DFT results

monoclinic thallium barium telluride Tl₄BaTe₇ in C2, no. 5 by r2SCAN+rVV10 → incompressibility 22 GPa
orthorhombic cesium bismuth antimonide Cs₂BiSb in P2₁2₁2₁, no. 19, temperature: 300 by hybrid DFT (HSE06) → κL along c at 300 K (HSE06, phonon BTE) 0.19 W/m-K
trigonal zirconium tungsten nitride ZrW₂N₄ in P3̄m1, no. 164, (0001) surface by DFT (r2SCAN) → work function Φ 7.03 eV
trigonal CdTiSnSe₄Br₂ in P3m1, no. 156 by hybrid DFT (HSE06) → calculated band gap Eg 0.85 eV
orthorhombic ruthenium zinc boride Ru₂ZnB₂ in Cmmm, no. 65 by DFT (r2SCAN) → ΔEf -0.22 eV per atom
monoclinic niobium vanadium oxide NbV₃O₁₀ in Pc, no. 7 by r2SCAN+U with the gap of HSE06, with independent particles → imaginary refractive index k of the film at 248 nm 1.56, Re(ñ) of the film at 248 nm 2.82
rhombohedral neodymium protactinium oxide NdPaO₄ in R3̄m, no. 166 by r2SCANh (remark: 4f levels left out) → calculated band gap Eg 4.64 eV
Cu2ZnGeTeS3 in Cm by phonons at Γ and the response to a field (r2SCAN) → zero-frequency dielectric constant ε(0) given to AMSET 12.2, effective POP energy 33 meV
tetragonal silver cobalt tin sulfide Ag₂CoSnS₄ in I4̄, no. 82, temperature: 300 by Boltzmann equation in r2SCAN+rVV10 (remark: without scattering by spins) → directionally averaged lattice thermal conductivity κL at 300 K from the r2SCAN phonon BTE 0.89 W/m-K, κ_lat along the lowest-conductivity axis (T = 300 K, BTE, r²SCAN) 0.81 W/m-K, r2SCAN Boltzmann-transport lattice thermal conductivity anisotropy (highest/lowest direction) at 300 K 1.14
triclinic thallium mercury aluminum chloride Tl₂Hg₄AlCl₉ in P1, no. 1 by HSEsol → calculated band gap Eg 3.68 eV
cubic Ti-Cu-Ga compound TiCuGa in F4̄3m, no. 216 by DFT (r2SCAN) → average volume per atom 15.7 Å^3/atom
trigonal silver scandium telluride AgScTe₂ in P3m1, no. 156 by hybrid DFT (HSE06) → calculated lowest direct bandgap 1.84 eV, density 5.77 g/cm3, energy above the lowest-energy combination of other phases 28 meV/atom
Cs6Cu2Si2Te7Se in Pm by DFT (r2SCAN) → average volume per atom 41.9 Å^3/atom
MnNiAs in P4/nmm by DFT (r2SCAN) → incompressibility 111 GPa
tetragonal BaAgCuSiTe₄ in I4̄, no. 82, temperature: 600, bands: hse06, carriers: holes, doping: 19 by perturbation theory (r2SCAN) → ε_inf specified in the AMSET settings 8.8
tetragonal barium lanthanum carbide BaLaC₄ in I4₁/amd, no. 141 by DFT (r2SCAN) → energy width ΔE of the transparent range above the lowest plasmon resonance 0.43 eV, width of the energy window where the principal components of Re ε differ in sign 0.10 eV, CIE 1976 a,b chroma 8, CIE 1976 lightness (L*) 33, CIELAB a* 1, CIE 1976 colour parameter b* 8